r2SCAN, with a core hole run on Zr2Sc5Pb2N6 (P63/mmc), element: Pb finished: average Pb 4f7/2 binding energy (core-hole method) = 136.86 eV, span of 4f7/2 XPS binding energies over all lead sites = 0.00 eV